First-principles data

formula, space group, system, method, remark, surface energy [J/m²]
GeAsSe(001) slab, #52, -, r2SCAN+rVV10, -, 0.15
HfTaAlC, P63mc, (10-10) surface, r²SCAN, -, 2.11
Zr4Cu3 intermetallic, #139, (001) surface plane, r²SCAN, -, 1.70
Nb4W2Mo3 intermetallic, #164, (11-22) surface plane, r²SCAN, -, 3.27
AlNbO4, P2/c, (011) surface, r²SCAN, -, 1.22
Sc3PtCu2 intermetallic, #164, (10-13) surface plane, r²SCAN, -, 1.47
hafnium zinc nitride Hf2ZnN, #63, (011) surface plane, r²SCAN, -, 2.03
titanium lead carbide Ti3PbC2, #194, (0001) surface plane, r²SCAN, -, 1.32
cherepanovite (RhAs), -, (001) surface plane, PBEsol, -, 1.05
NbBr2Cl2(001) slab, #71, -, r2SCAN+rVV10, -, 0.15
sodium lithium zinc oxide NaLiZn3O4, #8, (20-1) surface plane, r²SCAN, -, 0.85
In2GeSe(110) slab, #122, -, r2SCAN+rVV10, -, 0.59
La3Ga5SnO14, P321, (10-12) surface, r²SCAN, -, 1.44
anti-PbCl2-type Rb2S(110) slab, -, -, r2SCAN+rVV10, -, 0.36
Hf2Sb3Te(20-1) slab, #8, -, r2SCAN+rVV10, -, 0.77
silver chromium fluoride Ag2CrF8, #2, (1-10) surface plane, r²SCAN, -, 0.22
Li4SrPt, Pmma, (201) surface, r²SCAN, -, 0.50
DyV2Fe10 intermetallic, #71, (103) surface plane, r²SCAN, -, 2.28
CsPbPS4(101) slab, #62, -, r2SCAN+rVV10, -, 0.29
CoSbS(211) slab, #198, without spin polarization, r²SCAN, may be polar, 1.23
Mn2Co3Al intermetallic, #65, (010) surface plane, r²SCAN, -, 2.31
Heusler Pd2ZrAl(331) slab, -, -, r²SCAN, -, 1.67
sodium zinc gallium telluride NaZn2GaTe4, #121, (001) surface plane, r²SCAN, -, 0.32
ZnIn2SnN4, I-42m, (111) surface, r²SCAN, may be polar, 1.85
BaBi3 intermetallic, #221, (221) surface plane, r2SCAN+rVV10, -, 0.52
Zr3Ir intermetallic, #121, (321) surface plane, r²SCAN, -, 1.84
Ag2HgSnTe3S(001) slab, #8, -, r2SCAN+rVV10, may be polar, 0.65
CsCl-type HfRh(221) slab, -, -, r²SCAN, -, 1.80
Y2Mn5Co12 intermetallic, #166, (11-23) surface plane, r²SCAN, -, 1.83
barium copper uranium oxide Ba2CuUO6, #87, (213) surface plane, r²SCAN, -, 0.91
Fe5Al2Si, I4/mmm, (112) surface, r²SCAN, -, 2.04
Sb8S3, R-3m, (01-15) surface, r2SCAN+D4, -, 0.46